Simulation summary

compound, space group, case, theory, result, observed
WOI2, Pmmn, -, r2SCAN+rVV10, density ρ 6.63 g/cm^3; E_hull (compound itself excluded from the hull) 61 meV atom⁻¹; crystal binding energy relative to isolated atoms 4.41 eV/atom, -
Hf2NbFe, R-3m, -, r2SCAN, density ρ 11.35 g/cm^3; E_hull (compound itself excluded from the hull) 71 meV atom⁻¹; crystal binding energy relative to isolated atoms 5.98 eV/atom; electronic density of states at the Fermi level N(EF) 0.76 per eV per atom, -
ZnZrTe3, C2/m, -, r2SCAN+rVV10, density ρ 5.88 g/cm^3; E_hull (compound itself excluded from the hull) 132 meV atom⁻¹; crystal binding energy relative to isolated atoms 3.75 eV/atom, -
Nb3Ir, Pm-3n, -, r2SCAN, density ρ 11.46 g/cm^3; E_hull (compound itself excluded from the hull) -115 meV atom⁻¹; crystal binding energy relative to isolated atoms 7.09 eV/atom; electronic density of states at the Fermi level N(EF) 0.54 per eV per atom, density = 11.52 g/cm³
NbNiC, Pmma, -, r2SCAN, density ρ 7.99 g/cm^3; E_hull (compound itself excluded from the hull) 73 meV atom⁻¹; crystal binding energy relative to isolated atoms 6.61 eV/atom; electronic density of states at the Fermi level N(EF) 0.53 per eV per atom, -
Fe6In7GaO21, Pm, -, r2SCAN+U, density ρ 6.22 g/cm^3; E_hull (compound itself excluded from the hull) 10 meV atom⁻¹, -
orthorhombic NiGe, Pnma, -, r2SCAN, density ρ 8.21 g/cm^3; E_hull (compound itself excluded from the hull) -39 meV atom⁻¹; crystal binding energy relative to isolated atoms 4.52 eV/atom; electronic density of states at the Fermi level N(EF) 0.28 per eV per atom, -
FePtGa, P6_3/mmc, -, r2SCAN, density ρ 12.43 g/cm^3; E_hull (compound itself excluded from the hull) 88 meV atom⁻¹; crystal binding energy relative to isolated atoms 4.77 eV/atom; electronic density of states at the Fermi level N(EF) 0.53 per eV per atom, -
Ti2Mn3Si, R-3m, -, r2SCAN, density ρ 5.91 g/cm^3; electronic density of states at the Fermi level N(EF) 0.582 per eV per atom, -
Zr2OsIrSb, P3m1, -, r2SCAN, density ρ 11.46 g/cm^3; crystal binding energy relative to isolated atoms 6.48 eV/atom, -
SrZn3O4, Pmn2_1, -, r2SCAN, density ρ 5.30 g/cm^3; crystal binding energy relative to isolated atoms 4.13 eV/atom, -
Sr3YGaN4, P-1, without spin polarization, r2SCAN, density ρ 5.13 g/cm^3; crystal binding energy relative to isolated atoms 4.49 eV/atom, -
Hf4PtSi5, Pmmm, without spin polarization, r2SCAN, density ρ 10.73 g/cm^3; crystal binding energy relative to isolated atoms 6.24 eV/atom; electronic density of states at the Fermi level N(EF) 0.337 per eV per atom, -
Bi2CuInO6, C2/m, -, r2SCAN+rVV10, density ρ 8.54 g/cm^3; E_hull (compound itself excluded from the hull) 161 meV atom⁻¹; crystal binding energy relative to isolated atoms 4.08 eV/atom, -
Ba3HfSe5, P-1, -, r2SCAN, density ρ 5.71 g/cm^3; E_hull (compound itself excluded from the hull) 15 meV atom⁻¹; crystal binding energy relative to isolated atoms 4.92 eV/atom, -
Pd6Cu2Au, P4_2/mnm, -, r2SCAN, density ρ 12.23 g/cm^3; E_hull (compound itself excluded from the hull) 12 meV atom⁻¹; crystal binding energy relative to isolated atoms 4.05 eV/atom; electronic density of states at the Fermi level N(EF) 0.82 per eV per atom, -